- a-InGaZnO (In:Ga:Zn = 3:2:1), In atom (neighbours O at 2.06, 2.17, 2.22, 2.24 and 2.40 Å; H at 1.80 Å; nearest metal Ga at 3.20 Å; 1.8 Å from the defect) at an O vacancy holding one H (charge +1; as H on metal; the missing O was bonded to 2 In and 2 Ga; nearest metals In at 2.0 Å, Ga at 2.3 Å, In at 2.3 Å, Ga at 2.4 Å and In at 2.9 Å): r²SCAN (remark: such values missed their lab check, which had only other elements; a learned potential made the glass) QCC C_Q for In-115 -340 MHz, electric field gradient asymmetry parameter 0.88
- bare RuAl(110), surface Ru atom (bonded to 6 Al and 4 Ru, and to Cl of the adsorbate; level with the adsorbate-free surface's top heavy atom; one of 2 alike) beside reacted MoCl5 (split into Cl4Mo (on Al and Ru) and Cl (on Al and Ru)), coverage 1.00 per nm²: PBEsol ΔSCF on r²SCAN+rVV10 geometries (remark: its lab check passed, but had no case like this; its calibration, in a metal, may not carry over; other products may be lower) Ru 3d5/2 core-electron binding energy (CEBE) from EF on a scale anchored to one measured line 278.64 eV
- amorphous SiOCN with 11% H (modelled as Si40O40N18C10H14), reaction Si-O + H2 → Si-H + H-O of one molecule with one Si-O bond, mean over 3 typical bonds: r²SCAN on r²SCAN+rVV10 geometries (remark: the same calculation in r2SCAN+rVV10 missed its lab check on reaction energies; the glass is a bond-switching model; at some sites the attacked bond doesn't fully break) energy change on reaction, starting from the free gas and the gas-free glass (negative when favoured) 2.09 eV
- Pt(001)/P4mm-BaTiO3(001)/Pt(001) junction in short circuit, 17 cation planes thick, ending in TiO2, at -2% biaxial strain, fcc Pt strained to fit the film, abrupt single-domain model, at the interface that the polarization points away from: r²SCAN+rVV10 (remark: not checked against measurements) out-of-plane separation Δz between the film's outermost cations and the electrode's terminating plane 2.20 Å, buckling of the first electrode layer 0.00 Å, electrode Bader charge (half nearest the interface) 0.58 e/nm², avg. Bader charge, outermost film O -1.14 e, maximum height of the film's O atoms above its outermost cation plane 0.08 Å
- amorphous indium zinc oxide with an atomic In:Zn ratio of 1:1, O atom (bonded to 3 In and 1 Zn at 2.05 to 2.17 Å), sample 3, generated by quenching, no defect introduced: LAK on r²SCAN geometries (remark: such values missed their lab check; a learned potential made the glass) nuclear quadrupole coupling constant C_Q of ¹⁷O 2.34 MHz
- V_O + H near the interface of a-SiO2 on a-InGaZnO4 (model 2), 0.4 Å into the a-SiO2 from interface 1: HSE (remark: one site in one model; a metastable level; this method missed its lab check) defect level (0/-1) above EV of a-InGaZnO4 2.50 eV
- gas-phase reaction e + SeHCl → SeH + Cl⁺ + 2e: PBE0-D3(BJ)//ωB97X-D3(BJ) (remark: not checked against measurements) Eth (thermochemical, 0 K) 15.53 eV
- 3C-SiC (F-43m) at a substitutional Sn doping level of 4.5×10²⁰/cm³ (0.926% of C sites), periodically doped with neutral impurities, r2SCAN cell parameters from before doping, excluding SOC: TASK on r²SCAN geometries (remark: not checked against measurements) conduction band velocity normalized to the undoped band's at the level one electron per dopant would reach (corrected for the dopant array's band folding) 1, retained spectral weight (unfolded conduction band, at the level for 1 electron/dopant) 90 %, Sn-projected weight of the conduction band at the EF expected for one electron per dopant 1.9 %, wavefunction weight of the undoped conduction band on the replaced atom, at the nominal Fermi level for one electron per impurity atom 0.3 %